We ran DFT-r2SCAN on copper [Fm-3m, cubic] ([210] tensile deformation with full transverse and shear relaxation) and found that its d_min(Cu–Cu) at peak stress (neighbor pairs of the unstrained lattice) is 2.48 Å and its d_max(Cu–Cu) at peak stress over the neighbour pairs of the undeformed lattice is 2.70 Å.
When CuI [P63mc] is calculated with rev-vdW-DF2, the nearest-neighbor Cu-Cu distance is 2.743 Å and the shortest copper-iodine distance is 2.599 Å.